Simulation summary

[r²SCAN+rVV10] Tb2Se3 (space group Fddd) (remark: 4f moments left out): total magnetic moment per atom = 0.00 μB per atom
[DFT (r2SCAN)] NaCu3Ga2Nb2O12 (space group Pn-3), (110) face (remark: may be polar): E_surf = 1.17 J/m2
[DFT (r2SCAN)] NaMgAl3TiSi2O12 (space group C2): shear elastic modulus = 41 GPa, elastic modulus (E) = 103 GPa
[DFT (r2SCAN)] intermetallic Ca4Ir3 (space group I-43d) (remark: the magnetic order is undecided): maximum local magnetic moment = 0.39 μ_B, saturation magnetization = 0.07 T, Fermi-level spin polarization magnitude = 100 %